Task: estimate the r2SCAN meta-GGA result for the Ga–C complex (Ga_{Si}–C_{Si}) in α-quartz O2Si (P3_221) (charge -1, C1 symmetry).
Answer: d_min(C–O) at the defect 1.331 Å and total spin moment m_spin 0 Bohr magnetons